Calculated properties

With hybrid DFT (HSE06), we obtain for triclinic Zr(HPO<sub>4</sub>)F<sub>2</sub> (P-1) a calculated least direct gap of 6.99 eV.

With DFT (r2SCAN), we obtain for orthorhombic SrAgNbO<sub>4</sub> (Cccm) a calculated least direct gap of 1.51 eV.

With hybrid DFT (HSE06), we obtain for monoclinic Ra<sub>2</sub>LaMoO<sub>6</sub> (C2/m) a calculated least direct gap of 1.15 eV, a density of 7.96 g/cm³ and an energy above competing phases of -9 meV/atom.

With hybrid DFT (HSE06), we obtain for beta-KrF2 (P42/mnm) a calculated least direct gap of 5.14 eV.

Calculations on rhombohedral CoAl<sub>3</sub>O<sub>6</sub> (R32) with DFT (r2SCAN) yield a calculated least direct gap of 2.08 eV.

Calculations on CrV3O7 (P-1) with r2SCAN+U yield a calculated least direct gap of 0.45 eV.

Calculations on tetragonal Li<sub>3</sub>Be<sub>2</sub>As<sub>2</sub>Cl (I4/mmm) with hybrid DFT (HSE06) yield a calculated least direct gap of 2.01 eV.

With DFT (r2SCAN), we obtain for Sr2Ca3O5 (Immm) a calculated least direct gap of 4.05 eV.